Computed values

[WC] BZO in I4/mcm: conduction-band effective mass = 0.50 m₀